Simulation summary

## orthorhombic BiInCa [Pnma, #62]
r2SCAN+rVV10 results
closest In–Bi contact distance: 2.96 Å
closest Ca–In contact distance: 3.27 Å

## monoclinic Cu<sub>2</sub>PtSc<sub>8</sub> [C2/m, #12]
DFT-r2SCAN results
computed bandgap energy: 0.00 eV

## orthorhombic RuFeV<sub>6</sub> [Cmmm, #65]
DFT-r2SCAN results
reflectance (λ = 450 nm): 56 %
reflectance (λ = 550 nm): 62 %
reflectance (λ = 633 nm): 64 %
reflectance (λ = 650 nm): 65 %

## tetragonal NpCs<sub>4</sub>O<sub>5</sub> [I4/m, #87]
r2SCAN+rVV10 results
energy above the convex hull: 0.0 meV/atom
cohesive energy per atom: 4.60 eV atom⁻¹
ρ: 5.76 g/cm^3
energy of formation including the spin-orbit interaction: -2.400 eV atom⁻¹

## La4COS2 [P2/m]
DFT-r2SCAN results
σ<sub>abs</sub>/V for a small spherical nanoparticle in water at λ = 400–700 nm: 17 μm²/μm³
σ<sub>abs</sub>/V for a small spherical nanoparticle in water at λ = 700–1350 nm: 21 μm²/μm³

## HfMnNiAl5 [I4mm]
DFT-r2SCAN results
electron occupation of the 3p subshell per aluminum atom: 2.2
Al 3p-band center vs. E<sub>F</sub> (occupied states): -4.00 eV

## tetragonal Hg<sub>2</sub>GeS<sub>4</sub> [I-4, #82]
r2SCAN + SOC results
spin splitting of the valence band: 2 meV
spin splitting of the conduction band: 0.00 meV
conduction-band spin-splitting constant α: 0.05 eV Å

## tetragonal CuFeSc<sub>2</sub>C [P4/mmm, #123]
DFT-r2SCAN results
computed bandgap energy: 0.00 eV

## trigonal Cu<sub>2</sub>MgLaSi<sub>2</sub> [P-3m1, #164]
DFT-r2SCAN results
second-order elastic constant C<sub>11</sub>: 205 GPa
second-order elastic constant C<sub>12</sub>: 54.5 GPa
second-order elastic constant C<sub>13</sub>: 50.6 GPa
second-order elastic constant C<sub>33</sub>: 143 GPa
second-order elastic constant C<sub>44</sub>: 59.4 GPa
second-order elastic constant C<sub>14</sub>: 17.5 GPa

## orthorhombic Zn<sub>7</sub>AuCu<sub>5</sub> [Imm2, #44]
DFT-r2SCAN results
color coordinate L*: 89
a* value: 0.00
CIELAB yellow-blue coordinate b*: 0.00
chroma C*: 0.00

## Nb12IrPt3 [Pmmm]
DFT-r2SCAN results
electronic DOS at the Fermi energy: 1.07 per eV per atom

## tetragonal ZnAuRhNb [P4mm, #99]
DFT-r2SCAN results
reflectance (λ = 450 nm): 49 %
reflectance (λ = 550 nm): 59 %
reflectance (λ = 633 nm): 62 %
reflectance (λ = 650 nm): 62 %

## RbTlNpBr6 [P-31c]
r2SCAN+U results
magnetic polarization J: 0.094 T

## hexagonal SnAuPr [P6<sub>3</sub>/mmc, #194], Sn-119 Moessbauer spectrometry
DFT-r2SCAN results
Sn IS vs. CaSnO<sub>3</sub> or SnO<sub>2</sub>: 1.68 mm/s
quadrupolar splitting for Sn: 0.48 mm/s
electric field gradient V<sub>zz</sub> at Sn: -5.81 ×10²¹ V/m²
asymmetry parameter η of the Sn EFG tensor: 0.00

## monoclinic C<sub>13</sub>H<sub>24</sub>OS<sub>2</sub> [P2<sub>1</sub>, #4]
r2SCAN+rVV10 results
incompressibility: 12 GPa

## tetragonal ZnTiSc<sub>2</sub>C [P4/mmm, #123]
DFT-r2SCAN results
interband ε<sub>2</sub> at 0.5 eV: 36
interband ε<sub>2</sub> at 0.75 eV: 24
interband ε<sub>2</sub> at 1 eV: 19
interband ε<sub>2</sub> at 1.25 eV: 15
interband ε<sub>2</sub> at 1.5 eV: 18
interband ε<sub>2</sub> at 2 eV: 16